Computed values

| Crystal | Symmetry | Case | Method | Remark | Result |
|---|---|---|---|---|---|
| monoclinic Ir₂BaP₂ (111̄) surface | C2/c, No. 15 | - | r²SCAN | - | electron work function 2.58 eV |
| hexagonal perovskite Ru₂LaBa₃O₉ | - | - | r²SCAN | - | ΔEf -2.46 eV/atom |
| tetragonal TiScCN | P4/mmm, No. 123 | - | r²SCAN | - | shear modulus G 185 GPa; elastic modulus 438 GPa |
| BaTiNb2Ge2Sb2 | Fmmm | - | r²SCAN+rVV10 | - | atomic volume 23.3 A^3/atom |
| rhombohedral Ru₃Th | R3̄m, No. 166 | - | r²SCAN | - | total magnetic moment per atom 0.00 μB per atom |
| tetragonal KSi (112) surface | I4₁/acd, No. 142 | - | r²SCAN+rVV10 | - | ionisation energy I at the semilocal level 2.46 eV; electron affinity Eea calculated with a semilocal XC functional 0.95 eV |
| orthorhombic PaPrO₄ | Pbcm, No. 57 | - | r²SCAN | 4f moments left out | total magnetic moment per atom 0.00 μB per atom |
| rhombohedral Pd₆Sc₂B (101̄1) surface | R3̄m, No. 166 | - | r²SCAN | - | electron work function 4.75 eV |
| orthorhombic CrWNb₃SiB₂ | Fmm2, No. 42 | - | r²SCAN | - | ΔEf -0.60 eV/atom |
| Ba5Sr7Sc2In2Ir4O24 | P2 | (110) surface | r²SCAN | - | surface formation energy 0.93 J/m2 |
| trigonal GeW₁₈S₃₅ (0001) surface | P3m1, No. 156 | - | r²SCAN+rVV10 | - | surface formation energy 0.20 J/m2 |
| cubic Be₁₃Th | Fm3̄c, No. 226 | - | r²SCAN | - | ΔEf -0.17 eV/atom |
| hexagonal Ti₃Si | P6₃/mmc, No. 194 | - | r²SCAN | - | atomic volume 15.4 A^3/atom |
| cubic Hf₃GeO₈ (100) surface | P4̄3m, No. 215 | - | r²SCAN | - | surface formation energy 1.65 J/m2 |
| SrBe3O4 | P-62c | - | r²SCAN | - | calculated Eg (direct) 4.65 eV |
| hexagonal Re₃InN₆ | P6₃22, No. 182 | - | r²SCANh | - | total magnetic moment per atom 0.00 μB per atom |